Simulation summary

r2SCAN predicts that Au as a dilute alloying solute in WC-type TaN has a solution energy of Au on the Ta site of 4.46 eV, a heat of solution of gold on the tantalum sublattice at the solubility limit of 4.46 eV and a relaxation volume of Au on the Ta site of 3.5 Å^3.